MACE-MPA-0+D3(BJ) (machine-learned potential) gives trigonal SnPb2Si3Ge6 (space group P31m) a compression modulus of 59 GPa. MACE-MPA-0 (machine-learned potential) gives rhombohedral Ti7CN6 (space group R-3m) a compression modulus of 256 GPa. MACE-MPA-0+D3(BJ) (machine-learned potential) predicts that rhombohedral Sb2STe2 (space group R3m) has a compression modulus of 47 GPa. r2SCAN+rVV10 gives tetragonal Ba2ScGaO4F2 (space group I4/mmm) a compression modulus of 137 GPa. SevenNet-l3i5 (machine-learned potential) predicts that orthorhombic ReCoP (space group Pnma) has a compression modulus of 287 GPa. SevenNet-l3i5 (machine-learned potential) predicts that orthorhombic HfSnWGeO8 (space group Imm2) has a compression modulus of 199 GPa. PET-MAD-S 1.6 (machine-learned potential) gives tetragonal IrRh2Sn (space group I4/mmm) a compression modulus of 217 GPa. PBEsol predicts that trigonal AuInTe2 (space group P3m1) has a compression modulus of 49 GPa. RPBE predicts that rock-salt AlAs (space group Fm-3m) has a compression modulus of 77 GPa. Experiment gives AlAs (zincblende, F-43m) a bulk modulus of 77 GPa. PBEsol gives trigonal PbSbAsO6 (space group P312) a compression modulus of 112 GPa. r2SCAN gives PbSiC2 (space group P3m1) a compression modulus of 147 GPa. MACE-MPA-0 (machine-learned potential) gives rhombohedral La4HfZr2O12 (space group R-3) a compression modulus of 139 GPa. PET-MAD-S 1.6 (machine-learned potential) gives Ti2SiSn (space group Pmn21) a compression modulus of 110 GPa. EAM (force field) gives NiAg2Cu3 (space group C2/m) a compression modulus of 123 GPa. PBEsol gives orthorhombic SnSiO4 (space group Cmmm) a compression modulus of 243 GPa. PBEsol predicts that In2AlAs2Sb (space group P3m1) has a compression modulus of 54 GPa. PET-OMAD-S (machine-learned potential) predicts that orthorhombic SnPbSi2Ge4 (space group Fmm2) has a compression modulus of 57 GPa. PET-OMat-S (machine-learned potential) gives monoclinic Cu6Zn (space group C2/m) a compression modulus of 133 GPa. PBEsol predicts that trigonal K2Sn2CTe (space group P3m1) has a compression modulus of 32 GPa. MACE-MPA-0 (machine-learned potential) gives orthorhombic CuNi3Sn2 (space group Immm) a compression modulus of 118 GPa. PET-OMAD-S (machine-learned potential) gives trigonal KNaPb7 (space group P3m1) (remark: doubtful: it relaxed to a cell whose proportions differ from the given one's by over 8%) a compression modulus of 24 GPa. PET-OMat-S (machine-learned potential) predicts that monoclinic Al2GaTe2S2 (space group Pm) has a compression modulus of 24 GPa. PET-OMat-S (machine-learned potential) gives monoclinic Co4HfZrSi4 (space group C2/m) a compression modulus of 180 GPa. PBEsol gives Hf3Si3N8 (space group R3) a compression modulus of 159 GPa.